First-principles data

Crystal; Case; Method; Remark; Zn 1s binding energy shift in the initial-state approximation, relative to the Zn mean in the pristine film [eV]; Initial-state chemical shift of the Zn 1s XPS binding energy from the same atom's defect-free value [eV]
amorphous InZnO_x (In/Zn = 1/2); "Zn atom (bonded to 4 O; 3.26 Å from the defect) at interstitial H (charge -1; as H on metal; nearest metals Zn at 1.8 Å, In at 2.0 Å, Zn at 2.8 Å, Zn at 3.0 Å and In at 3.0 Å)"; r²SCAN; "not checked against measurements; a learned potential made the glass; usually not the lowest form at this charge; without the cell's charged background, about 0.2 eV higher per unit of positive charge; with the core hole its sign may differ"; -0.05; -0.05
amorphous GaZnO_x (Ga/Zn = 1/5); "Zn atom (bonded to 3 O and 1 H; to 4 O without the defect; 1.76 Å from the defect) at an O vacancy holding two H (charge +2; as one H on metal and a hydroxyl; the missing O was bonded to 4 Zn; nearest metals Zn at 1.9 Å, Zn at 1.9 Å, Zn at 2.3 Å, Zn at 2.9 Å and Zn at 3.1 Å)"; r²SCAN; "not checked against measurements; a learned potential made the glass; without the cell's charged background, about 0.2 eV higher per unit of positive charge; with the core hole its sign may differ"; 0.91; 0.77
amorphous InZnO_x (In/Zn = 1/1); "Zn atom (bonded to 6 O; 3.80 Å from the defect) at an O vacancy holding one H (charge +1; as H on metal; the missing O was bonded to 1 In and 3 Zn; nearest metals Zn at 2.0 Å, In at 2.2 Å, Zn at 2.3 Å, In at 3.0 Å and Zn at 3.1 Å)"; r²SCAN; "not checked against measurements; a learned potential made the glass; includes a lasting rearrangement of the glass; without the cell's charged background, about 0.2 eV higher per unit of positive charge; with the core hole its sign may differ"; -0.47; 0.03
amorphous In-Ga-Zn-O (In:Ga:Zn = 1:1:4); "Zn atom (bonded to 4 O; to 5 O without the defect; 3.87 Å from the defect) at interstitial H (charge -1; as a hydroxyl; nearest metals Ga at 2.4 Å, Ga at 2.6 Å, Ga at 2.6 Å, Zn at 2.7 Å and Zn at 2.8 Å)"; r²SCAN; "not checked against measurements; a learned potential made the glass; it may ionize in a larger cell; metals trap two of the electrons, and in HSE06 such forms are almost never as stable as charge +1; includes a lasting rearrangement of the glass; without the cell's charged background, about 0.2 eV higher per unit of positive charge; with the core hole its sign may differ"; -0.08; 0.01